Calculated properties

r²SCAN gives Hf substituting for Zr in ZrCuGa (F-43m) (1 in 8) a density of states within about 0.4 eV of the Fermi level of 0.199 states/eV per atom.